Compound & Space group & Functional & Result \\
\hline
rhombohedral CrInO$_{3}$ & R$\bar{3}$, No. 148 & r2SCAN+U & μ$_{0M}$ 0.62 T \\
CaSc3Fe & Pm-3m & DFT (r2SCAN) & μ$_{0M}$ 0.013 T; DOS spin polarization at E$_{F}$ 28 % \\
cubic Fe$_{3}$Mn & Pm$\bar{3}$n, No. 223 & DFT (r2SCAN) & μ$_{0M}$ 1.14 T; DOS spin polarization at E$_{F}$ -45 % \\
Y5Ga3 & C2/m & DFT (r2SCAN) & μ$_{0M}$ 0.023 T; DOS spin polarization at E$_{F}$ 7 % \\